Simulation summary

With LDA (VWN), we obtain for NbTiSe3Te (P3m1) (under biaxial strain of +1.5% in the (0001) plane) a density of electronic states g(E) within roughly 0.2 eV on either side of the Fermi level of 0.880 states/eV per atom.
With r²SCAN, we obtain for Mn2Sb2Te5 (P-3m1) a highest spin moment of any atom of 4.386 μ_B.
Calculations on indium gallium nitride (InGa5N6) (P31m) (+2% biaxial (10-10) strain at constant perpendicular cell length) with HSE06@PBE yield a calculated direct gap Eg,dir of 2.235 eV.
Calculations on B2 WMo with PET-MAD-S 1.6 (machine-learned potential) (remark: without LO-TO splitting) yield a highest-frequency Γ mode without LO–TO splitting of 178 cm^-1.